According to r²SCAN, V2Fe3Pt3 [Pmmm] has a local magnetic moment on V of -2.01 Bohr magnetons.